Computed values

1. Na2CmF6 [P-3, No. 147]: r²SCAN Cm magnetic moment 5.62 μ_B
2. CrC3N3H6S6 [R-3, No. 148]: r2SCAN+rVV10 local magnetic moment on Cr 2.71 μ_B
3. MnNiMg30O32 [P4/mmm, No. 123]: r2SCAN+U local magnetic moment on Ni -1.66 μ_B, local magnetic moment on Mn 4.17 μ_B
4. Np2CeK3O9 [Cm, No. 8]: r²SCAN local magnetic moment on Ce 0.04 μ_B
5. RhCo [P4/mmm, No. 123]: r²SCAN local magnetic moment on Co 2.25 μ_B, local magnetic moment on Rh 0.92 μ_B
6. Rb2VO8P2 [Pnma, No. 62]: r2SCAN+U local magnetic moment on V 0.71 μ_B
7. MnBaBr6 [C2/c, No. 15]: r2SCAN+U+rVV10 local magnetic moment on Mn 3.58 μ_B
8. Ru5CrV6 [Immm, No. 71]: r²SCAN local magnetic moment on Cr -1.34 μ_B
9. PdNi8Mo2 [C2/m, No. 12]: r²SCAN local magnetic moment on Mo 0.15 μ_B, local magnetic moment on Pd 0.15 μ_B
10. GaAg2SrF8 [P2/m, No. 10]: r²SCAN local magnetic moment on Ag 0.33 μ_B
11. NpFeCsS3 [Cmcm, No. 63]: r2SCAN+rVV10 local magnetic moment on Fe 3.17 μ_B, local magnetic moment on Np -3.39 μ_B
12. Sn3Gd5 [P6_3/mcm, No. 193]: r²SCAN local magnetic moment on Sn -0.16 μ_B
13. MgSc3 [P6_3/mmc, No. 194]: r²SCAN local magnetic moment on Sc 0.39 μ_B, local magnetic moment on Mg 0.04 μ_B
14. PdIrCo2 [R-3m, No. 166]: r²SCAN local magnetic moment on Co 2.16 μ_B, local magnetic moment on Ir 0.58 μ_B, local magnetic moment on Pd 0.30 μ_B
15. Y2CeRb3S6 [C2/m, No. 12]: r2SCAN+rVV10 local magnetic moment on Ce 0.99 μ_B
16. ScMn2O6 [P-31m, No. 162]: r2SCAN+U local magnetic moment on Mn 2.54 μ_B, local magnetic moment on Sc 0.03 μ_B, local magnetic moment on O -0.14 μ_B